Compound; System; Theory; Remark; Nuclear quadrupole interaction constant C_Q(¹¹⁵In) [MHz]
InGaZnO4 (amorphous, quench rate = 3 K/ps); "In atom (bonded to 5 O; 3.43 Å from the defect) at interstitial H (charge +1; as a hydroxyl; nearest metals Ga at 2.5 Å, Ga at 2.5 Å, In at 2.7 Å, In at 2.7 Å and In at 3.0 Å)"; HSE06 on r2SCAN geometries; "such values missed their lab check, which had only other elements; a learned potential made the glass"; 327